First-principles data

When the (11-20) face of trigonal Bi2Mg2Ca (P-3m1) (7.1 Å thick layer) is calculated with DFT (PBEsol), the ⟨d_NN⟩ is 2.945 Å, the film thickness (nucleus to nucleus) is 5.170 Å and the smallest interatomic separation is 2.869 Å.
We ran DFT (PBEsol) on the (100) face of tetragonal AlPtCo2 (I4/mmm) (5.5 Å thick layer) and found that its ⟨d_NN⟩ is 2.512 Å, its film thickness (nucleus to nucleus) is 3.668 Å and its smallest interatomic separation is 2.484 Å.
We ran DFT (PBEsol) on the (001) face of monoclinic palladium diphosphide (C2/c) (9.9 Å thick layer) and found that its ⟨d_NN⟩ is 2.228 Å, its film thickness (nucleus to nucleus) is 8.672 Å and its smallest interatomic separation is 2.167 Å.
When a (110) film of NiZn (about 8 Å thick, with Hg for the outermost Zn) is calculated with DFT (PBE), the ⟨d_NN⟩ is 2.513 Å, the vertical height h between the lowest and highest atoms is 7.054 Å and the minimum distance d_min from a substitution site to any atom in the rest of the slab is 2.650 Å.
We ran PBE+D3(BJ) on a sheet of rhombohedral Tl2PbGeTe2 (R3m) (2 monolayers) and found that its ⟨d_NN⟩ is 2.826 Å, its vertical height h between the lowest and highest atoms is 21.61 Å and its average interlayer spacing is 12.27 Å.
When the (11-20) face of hexagonal tantalum phosphide (P-6m2) (16.4 Å thick layer) is calculated with DFT (PBEsol), the ⟨d_NN⟩ is 2.494 Å, the film thickness (nucleus to nucleus) is 14.87 Å and the smallest interatomic separation is 2.444 Å.
We ran DFT (PBEsol) on the (10-10) face of hexagonal Ga3PAs2 (P63mc) (3.4 Å thick layer) and found that its ⟨d_NN⟩ is 2.353 Å, its film thickness (nucleus to nucleus) is 2.079 Å and its smallest interatomic separation is 2.293 Å.
We ran DFT (PBE) on the (110) face of tetragonal ordered Hf0.25Ti0.75N (P4/mmm) (8.7 Å thick layer) and found that its ⟨d_NN⟩ is 2.060 Å, its film thickness (nucleus to nucleus) is 6.732 Å and its smallest interatomic separation is 1.960 Å.
We ran DFT (PBE) on the (100) face of monoclinic Al4N3F3 (C2) (4.1 Å thick layer) and found that its ⟨d_NN⟩ is 1.874 Å, its film thickness (nucleus to nucleus) is 3.173 Å and its smallest interatomic separation is 1.821 Å.
When the (11-20) face of rhombohedral MgBaC2O6 (R-3m) (7.5 Å thick layer) is calculated with DFT (r2SCAN), the ⟨d_NN⟩ is 1.496 Å, the film thickness (nucleus to nucleus) is 7.016 Å and the smallest interatomic separation is 1.259 Å.
We ran DFT (PBE) on the (010) face of orthorhombic ordered Zr1.5Ti0.5N (Amm2) (11.5 Å thick layer) and found that its ⟨d_NN⟩ is 2.177 Å, its film thickness (nucleus to nucleus) is 10.50 Å and its smallest interatomic separation is 2.095 Å.
We ran DFT (PBEsol) on the (110) face of orthorhombic ordered Zr0.5Ti0.5Si2 (F222) (8.5 Å thick layer) and found that its ⟨d_NN⟩ is 2.535 Å, its film thickness (nucleus to nucleus) is 7.574 Å and its smallest interatomic separation is 2.451 Å.
We ran DFT (r2SCAN) on the (001) face of cubic potassium (Im-3m) (7.8 Å thick layer) (remark: doubtful) and found that its ⟨d_NN⟩ is 4.638 Å, its film thickness (nucleus to nucleus) is 5.372 Å and its smallest interatomic separation is 4.638 Å.
When a (110) film of BP (about 10 Å thick, with Sb for the outermost P) is calculated with DFT (PBE), the ⟨d_NN⟩ is 1.964 Å, the vertical height h between the lowest and highest atoms is 9.226 Å and the minimum distance d_min from a substitution site to any atom in the rest of the slab is 2.179 Å.
When a sheet of 10H-PbI2 (P3m1) (3 layers) is calculated with r²SCAN+D3(BJ), the ⟨d_NN⟩ is 3.243 Å, the vertical height h between the lowest and highest atoms is 17.86 Å and the average interlayer spacing is 7.054 Å.
When the (11-20) surface of Si2CGe (P3m1) (7.0 Å film) is calculated with DFT (PBE), the ⟨d_NN⟩ is 2.059 Å, the film thickness (nucleus to nucleus) is 7.068 Å and the smallest interatomic separation is 1.784 Å.